Simulation summary

[r2SCAN] Ti4Co3Ni (R-3m): Ti 3d PDOS at E_F (states/eV/Ti atom) = 0.72, Co 3d PDOS at E_F (states/eV/Co atom) = 0.23, Ni 3d PDOS at E_F (states/eV/Ni atom) = 0.44
[r2SCAN+rVV10] NiC8H12S4 (P-1): d_NN(C–H) = 1.09 Å, nearest-neighbour spacing d(C–C) = 1.39 Å, d_NN(C–S) = 1.70 Å, d_NN(Ni–S) = 2.11 Å
[r2SCAN] Mg2NiGa8 (P4/mmm): ⟨q_Bader⟩(Mg) = 1.60 e, ⟨q_Bader⟩(Ni) = -0.57 e, ⟨q_Bader⟩(Ga) = -0.33 e
[r2SCAN] YNiRhGa₂ (P4/nmm, tetragonal): modulus of rigidity (G) = 41.5 GPa, E = 112 GPa, lateral contraction ratio ν = 0.35, calculated density = 7.74 g/cm3, hydrostatic bulk modulus = 129 GPa, universal anisotropy index A^U = 0.25
[r2SCAN] BaNiPtGe₂ (I4̄m2, tetragonal): number of 5p electrons per barium atom in filled states = 6.0, occupied Ba 5p band centre relative to E_F = -13.78 eV, number of 3d electrons per nickel atom in filled states = 8.9, occupied Ni 3d band centre relative to E_F = -1.87 eV, number of 5d electrons per platinum atom in filled states = 9.0, occupied Pt 5d band centre relative to E_F = -4.01 eV
[HSE06] CsTl₄Cl₅ (Immm, orthorhombic): calculated direct gap E_g^dir = 3.59 eV, calculated band gap in the presence of spin-orbit coupling = 3.30 eV, calculated lowest direct energy gap with spin–orbit effects = 3.36 eV
[r2SCAN+rVV10] Y₃SeBr₄Cl₃ (P3m1, trigonal): ⟨q_Bader⟩(Y) = 2.08 e, ⟨q_Bader⟩(Se) = -1.18 e, ⟨q_Bader⟩(Br) = -0.71 e, ⟨q_Bader⟩(Cl) = -0.74 e
[r2SCAN] Y2ScRu3 (Cmmm): EFG tensor eigenvalue V_zz for Sc = 0.28 ×10²¹ V/m², Sc quadrupolar asymmetry parameter η_Q = 0.48, absolute value of the nuclear quadrupole coupling constant of scandium = 1.50 MHz, highest pure quadrupole resonance frequency of scandium = 0.313 MHz